ωB97M-V//ωB97X-D3(BJ) gives electron-impact ion-pair formation from gas-phase CHI giving CH⁺ and I⁻ (remark: not checked against measurements; a ground state's spin is unsure) a 0 K thermochemical threshold energy of 10.35 eV.
rev-vdW-DF2 predicts that CH3 adsorbed on bare Ir(111) (coverage 0.98 per nm², intact) has a shortest bond length between an C atom of the adsorbate and an Ir atom of the surface of 2.12 Å.